Computed values

r2SCAN meta-GGA gives PbCu3S4 in I-42m a formation energy of -0.34 eV/atom.
r2SCAN meta-GGA gives the cadmium arsenide CdAs₂ in No. 98 a bulk modulus of 44 GPa.
rev-vdW-DF2 predicts that the bismuth indium sulfide Bi₃InS₆ in No. 11 has a density of 6.32 g/cm³ and an energy above competing phases of 38 meV/atom.
r2SCAN+rVV10 gives V4Zn5 in I4/mmm (remark: the magnetic order is undecided) a largest atomic moment of 0.72 μB, a magnetisation of 0.00 T, a size of the spin polarisation at Fermi level of 0.00 % and a lead of parallel spins over the best other order of -1 meV per magnetic atom.
r2SCAN meta-GGA gives Ra2HoBiO6 in Fm-3m a volume of 16.2 Å³/atom.
the study of a defect (r2SCAN+rVV10, against HSE06's band edges) gives the Fᵢ defect in ordered AgInTe₁.₅Se₀.₅ in No. 5 a defect's formation energy in mid-gap, under the growth that favours it of 0.62 eV and an interstitial's formation energy in mid-gap, from its element of -2.76 eV.
r2SCAN+rVV10 gives BiCoS in P213 a density of 9.55 g/cm³, an energy above competing phases of 103 meV/atom and a cohesive energy of 3.76 eV/atom.
r2SCAN+rVV10 predicts that the niobium vanadium phosphide NbV₂P in No. 63 has a formation energy of -0.80 eV/atom.
r2SCAN meta-GGA predicts that the gadolinium yttrium niobium oxide Gd₇YNb₈O₃₂ in No. 5 has a formation energy of -3.42 eV/atom.
r2SCAN meta-GGA gives In12RuV3O28 in Imm2 a formation energy of -1.90 eV/atom.
r2SCAN meta-GGA gives the silver tantalum sulfide Ag₃TaS₄ in No. 215 a computed least direct gap of 2.58 eV.
r2SCAN meta-GGA predicts that intermetallic ScZr₃ (111) in No. 221 (slab: large) has an adsorption energy of H by r2SCAN of -1.19 eV.
r2SCAN+D4 gives MoSeS in No. 62 a formation energy of -0.88 eV/atom.
the study of a defect (r2SCAN, against HSE06's band edges) predicts that the Ni_Cu defect in Cu₂HgGeSeS₃ in No. 8 has a defect's formation energy in mid-gap, under the growth that favours it of 0.59 eV.
r2SCAN meta-GGA gives ZnCo2O4 in Fd-3m a shear modulus of 92 GPa and a Young's modulus of 243 GPa.
the study of a defect in DD-RSH-CAM (with r2SCAN+rVV10's lattice and size correction) predicts that interstitial H in alpha-P4S3 in Pnma has a defect's acceptor level by DD-RSH-CAM, above the valence-band top of 2.55 eV, a defect's deepest level by DD-RSH-CAM, from the nearer band edge of 1.69 eV, an interstitial hydrogen's donor level below the conduction-band bottom, by DD-RSH-CAM of 1.69 eV and a formation energy of interstitial H⁺ at the valence-band top, from H2 gas, by DD-RSH-CAM of -0.34 eV.